DFT results

Q: What does r²SCAN ΔSCF on r²SCAN+rVV10 geometries give for a Ga atom (in C2H7GaN; bonded to N and C, and to 2 O of the surface) of the adsorbed product of the step O-GaEt2* + NH3 → O-GaEt(NH2)* + C2H6 (earlier: GaEt3 binds at O-H and loses Et as C2H6) on (101) face of alpha-cristobalite SiO2 carrying 4.9 hydroxyls per square nanometre as single silanols (coverage 0.61 per nm²) (remark: not checked against measurements; the product may have lower forms)?
A: The ΔEB(Ga 2p3/2) referenced to Ga bonded to 3 C in gas-phase Ga(C2H5)3 is 0.76 eV, the initial-state part of the Ga 2p3/2 shift (relative to Ga bonded to 3 C in gaseous GaEt3) is 0.98 eV and the final-state (screening) part of the Ga 2p3/2 shift (relative to Ga bonded to 3 C in gaseous GaEt3) is -0.22 eV.

Q: What does r²SCAN + T-matrix give for a Fe(In) center in ZnInGaO4 (space group R3m) (ordered model, charge +1, 4 unpaired electrons) (remark: not checked against measurements; the defect's scattering is probably a little low; a charged defect's resonance can depend on the cell's size; leaves out scattering by the defect's spin or reorientation; the change in the bonds probably reaches beyond the atoms calculated; the real, disordered material conducts heat much less well)?
A: The lowest resonance frequency in phonon scattering from the phase shifts, including broad resonances is 2.5 THz.